Simulation summary

r2SCAN+rVV10 gives ferroelectric orthorhombic (Pca2_1) Hf0.5Zr0.5O2(001) sandwiched between short-circuited Si-terminated CoSi2(001) electrodes (8 cation planes thick, ordered alloy, fluorite-type CoSi2 strained to fit the film, abrupt single-domain model, polarization counted from cubic fluorite, with 1/2 H added for each outermost cation at its top interface, polarized toward the top interface, at the interface that the polarization points away from) (remark: not checked against measurements; the electrode is strained by up to 5.1%) an areal density of contacts from the film's O to the electrode's Si of 7.6 per nm², a shortest length of contacts from the film's O to the electrode's Si of 1.68 Å, a mean length of contacts from the film's O to the electrode's Si of 1.68 Å, an areal density of contacts from the film's Zr to the electrode's Si of 11.4 per nm², a shortest length of contacts from the film's Zr to the electrode's Si of 3.13 Å and a mean length of contacts from the film's Zr to the electrode's Si of 3.30 Å.